otherwise H-covered Si(001)-2×1, reaction Ga(CH3)2* + H* → GaCH3* + CH4(g) (elimination from an adsorbed fragment; the group's CH3 leaves with the other site's H, and its Ga atom bonds to that site) at neighbouring atoms of two dimers in one row (Si-Ga(CH3)2 and Si-H), 2.36 nm² cell
functional: HSE06-D3(BJ)//r²SCAN+rVV10 with a ωB97M-V cluster correction
remark: not checked against measurements
reaction energy to the separated products: 0.59 eV
reaction energy excluding product desorption: 0.43 eV
ΔE<sub>des</sub> (gaseous product): 0.15 eV

reaction Cu(cod)* → Cu(cyclo[CCH2CH2CHCHCH2CH2CH])* + H* on Al/Cu-terminated θ-CuAl2(101), cod: 1,5-cyclooctadiene
functional: rev-vdW-DF2
remark: this method puts whole depositions too far uphill
Δ<sub>r</sub>E for separately adsorbed species: 0.07 eV

reaction ZrCp2Cl2* → ZrCp2Cl* + Cl* on Si-terminated ZrSi2(021) (axes c < a < b)
functional: RPBE//rev-vdW-DF2
remark: this method puts whole depositions too far uphill
Δ<sub>r</sub>E for separately adsorbed species: -0.51 eV

the reaction SiH2Cl2* → SiH2Cl* + Cl* on Ni/Si-terminated NiSi(111) precovered with 8.6 CO per nm², 1.16 nm² cell
functional: RPBE//rev-vdW-DF2
remark: not checked against measurements; the surface itself rearranges; the layer rearranges into a higher form than its reference, and a lower one may exist
Δ<sub>r</sub>E for separately adsorbed species: 0.23 eV

surface step Al(acac)Cl2* → AlCl2* + acac* on NiAl(100), Al-terminated slab, acac: acetylacetonate
functional: rev-vdW-DF2
remark: this method puts whole depositions too far uphill; an adsorbate has partly split
Δ<sub>r</sub>E for separately adsorbed species: 0.47 eV

the reaction TaHCp2(NH)* → TaHCp2* + NH* on N-terminated ε-TaN(10-11)
functional: optB88-vdW//rev-vdW-DF2
remark: this method puts whole depositions too far uphill; an adsorbate's ring lies on the surface, and has nearly left its metal
Δ<sub>r</sub>E for separately adsorbed species: -0.43 eV

surface dissociation step SiClCH2CHCH2* + * → SiCH2CHCH2* + Cl* on Co/Si-terminated CoSi2(110)
functional: rev-vdW-DF2
remark: not checked against measurements; the surface itself rearranges
Δ<sub>r</sub>E for separately adsorbed species: 0.27 eV

clean TiN(100), etch step ClF3(g) → Cl (on 1 Ti) + 3 F (each on 1 Ti) (ClF3 breaking its Cl-F bond), cell area 1.16 nm²
functional: RPBE//r²SCAN+rVV10
remark: not checked against measurements
ΔE<sub>rxn</sub> (separated reactants → product): -11.83 eV

CH<sub>3</sub>OH* dissociation into CH<sub>3</sub>* and OH* on Ru(0001) with 2.0 preadsorbed CH<sub>2</sub>CHCHCH<sub>2</sub> per nm², A = 1.02 nm²
functional: r²SCAN+rVV10//rev-vdW-DF2
remark: not checked against measurements
Δ<sub>r</sub>E for separately adsorbed species: -1.01 eV

amorphous As2Se3, reaction As-Se + HCl → As-Cl + H-Se of one molecule with one As-Se bond, mean over 3 typical bonds
functional: r²SCAN+rVV10
remark: this method missed its lab check on reaction energies; a learned potential made the glass; many such bonds gave no path; at some sites it includes a lasting rearrangement of the glass
reaction energy relative to the gas-phase molecule and the pristine glass (negative = exothermic): 0.33 eV

fluorinated α-Al2O3(0001), with 15.3 F per nm², ligand transfer F* + SnCl4 → Cl* + SnFCl3, which hands Cl to a top Al atom (originally bonded to 3 O and 3 F), 1.37 nm² cell
functional: rev-vdW-DF2//r²SCAN+rVV10
remark: not checked against measurements; a surface atom is also pulled from its site
ΔE from separated reactants to adsorbed products, prior to desorption: 2.00 eV

(0001) surface of β-Si<sub>3</sub>N<sub>4</sub> with 6.0 NH<sub>2</sub> nm⁻² and 6.0 NH nm⁻², etch step (*N)2(*NH)Si(NH2) + HF(g) + HF(g) → (*N)(*NH)SiF(NH2) + *NH + HF(g) (HF breaking the Si-N back bond (to *N), with a second HF as the proton's relay), cell area 1.50 nm²
functional: r²SCAN+rVV10
remark: not checked against measurements
energy change of reaction, separated reactants to products after desorption: 0.55 eV
energy of reaction at the most favorable site found, from isolated reactants to desorbed products: -0.41 eV
ΔE from separated reactants to adsorbed products, prior to desorption: 0.20 eV